Simulation summary

Task: estimate the r2SCAN+D3(BJ)-ATM result for a neutral zinc vacancy in BaCaZnS3 [Cmcm] (36-atom host supercell, chemical potentials taken from the elemental phases).
Answer: defect formation energy 4.11 eV

Q: What does MACE-MPA-0 (machine-learned potential) give for a neutral gallium vacancy in MgZrGa2 [P4/mmm] (32-atom host supercell, chemical potentials taken from the elemental phases)?
A: The defect formation energy is 1.65 eV.

Task: estimate the OFR2 result for indium-site lead (next to 4 In and 2 Se) in In2Se [C2/m] (1 in every 16 substituted) (remark: doubtful: it includes the strain energy of another functional's geometry).
Answer: substitution energy 0.41 eV

Q: What does BEEF-vdW give for CoRh2Se4 [Fd-3m]?
A: The density of states within about 0.4 eV of the Fermi level is 0.644 states/eV per atom.

Task: estimate the r2SCAN+rVV10 result for Zr2Ga [P63/mmc].
Answer: density of states within about 0.2 eV of the Fermi level 0.870 states/eV per atom

Task: estimate the DFT-HSE06 result for Fe7Pt3Ni2 [P2/m].
Answer: density of states within about 0.4 eV of the Fermi level 0.268 states/eV per atom, spin polarisation near the Fermi level -38.90 % and largest spin moment on one atom 3.477 μB

Task: estimate the DFT-PBEsol result for neutral interstitial argon in Ti8PdSi2Sb4 [C2] (30-atom supercell) (remark: doubtful: it relaxed to a cell whose proportions differ from the given one's by over 8%).
Answer: density of states within about 0.4 eV of the Fermi level 0.818 states/eV per atom

Q: What does PBEsol+DMFT give for Mn2FeGeN [I4/mcm]?
A: The largest lasting moment of a d shell in the paramagnet is 0.963 μB and the largest instantaneous moment of a d shell is 2.181 μB.

Q: What does DFT-PBEsol give for LaScNi2Ga2 (10-10) [P-3m1] (film 11.0 angstroms in thickness)?
A: The work function is 4.41 eV.

Task: estimate the PET-OMat-S (machine-learned potential) result for VCrRuGa [F-43m] (remark: without LO-TO splitting).
Answer: top optical phonon 255 cm-1

Task: estimate the SCAN result for Sc6Zn6Sn2Si [C2/m].
Answer: volume 18.3 Å³/atom

Q: What does DFT-r2SCAN give for a neutral Ni vacancy (next to 2 Fe, 2 Ge and 8 Ni) in FeNi6Ge [P4/mmm] (32-atom cell)?
A: The density of states within about 0.4 eV of the Fermi level is 0.570 states/eV per atom, the spin polarisation near the Fermi level is -42.94 %, the net spin moment of the cell is 24.29 μB and the largest spin moment on one atom is 3.276 μB.

Q: What does N12 give for a neutral palladium vacancy (next to 4 Nb and 8 Pd) in NbPd6Cu [P4/mmm] (32-atom host supercell, chemical potentials taken from the elemental phases) (remark: doubtful: it includes the strain energy of another functional's geometry)?
A: The defect formation energy is 2.06 eV.

Q: What does DFT-r2SCAN give for a neutral O interstitial in Ti10Si7 [P-31m] (34-atom cell, Si-rich)?
A: The defect formation energy is -4.40 eV.

Task: estimate the HSE12s result for an isolated sheet of ordered Zr0.75Ti0.25S2 [R-3m] (N = 2 layers).
Answer: ionization energy 7.00 eV

Q: What does DFT-HSE06 give for Pb3Sn2Se5 [Immm]?
A: The energy of formation is -0.52 eV/atom.

Task: estimate the HISS result for NbPd2 [Fmmm].
Answer: computed band gap 0.00 eV

Task: estimate the PET-OMat-S (machine-learned potential) result for phosphorus-site silicon (site 2 of 2) in InGa2PAs2 [P3m1] (1 in every 8 substituted).
Answer: substitution energy 1.14 eV

Task: estimate the DFT-PBEsol result for a (100) thin film of Mn5Ge (around 7 angstroms thick, outermost manganese swapped out for copper) (remark: doubtful: the cells may be in different spin or electronic states, so their differences needn't come from the stated change).
Answer: work function 4.77 eV

Task: estimate the DFT-HSE06 result for iridium-site lead in a sheet of IrSF (1 in every 12 substituted).
Answer: computed widest gap near the Fermi level 1.628 eV, net spin moment of the cell 1 μB and largest spin moment on one atom 0.246 μB

Q: What does DFT-r2SCAN give for Ta2MoN3 [P-6m2]?
A: The volume is 10.6 Å³/atom.

Q: What does WC give for bismuth-site indium in tetragonal zircon BiVO4 (1 in every 8 substituted)?
A: The computed widest gap near the Fermi level is 2.558 eV and the computed gap between filled and empty levels is 2.558 eV.

Task: estimate the HISS+SOC result for a neutral selenium vacancy (site 2 of 2) in ordered PbS0.5Se0.375Te0.125 [P-1] (32-atom supercell).
Answer: computed gap between filled and empty levels 0.073 eV

Task: estimate the HISS result for La2Rh2Zn (001) [C2/c] (film 7.7 angstroms in thickness).
Answer: computed band gap 0.00 eV

Task: estimate the HSE12s result for a (100) thin film of TlCu3Se2 (~14 Å thick).
Answer: ionization energy 4.44 eV

Task: estimate the RS-DDH result for ilmenite-type ZnGeO3.
Answer: computed widest gap near the Fermi level 5.136 eV and computed gap between filled and empty levels 5.136 eV

Task: estimate the DFT-HSE06 result for the (010) surface of Sc2Se3 [Fddd] (5.4 Å film).
Answer: mean distance to the nearest neighbour 2.598 Å, distance between the film's outermost nuclei 3.321 Å and shortest distance between two atoms 2.579 Å

Q: What does DFT-PBEsol give for neutral antisite tellurium on the selenium sublattice in ordered Mg0.5Hg0.5Se0.5Te0.5 [Pmm2] (32-atom host supercell, chemical potentials taken from the elemental phases)?
A: The defect formation energy is 0.42 eV.

Q: What does DFT (LDA) give for zinc-blende GeC [F-43m]?
A: The elastic Debye temperature is 727.1 K.

Task: estimate the DFT-PBEsol result for KRuPb2O6 (010) [P21/c] (film 6.3 angstroms in thickness).
Answer: computed band gap 0.00 eV

Q: What does rMS-RPBEl give for Al5NP3As [Imm2]?
A: The computed smallest direct gap is 1.363 eV.

Q: What does WC give for Ga substituting for Zn (next to 1 S and 3 Se) in MgZnSSe [Pm] (25% Ga)?
A: The computed widest gap near the Fermi level is 1.277 eV and the computed gap between filled and empty levels is 0.000 eV.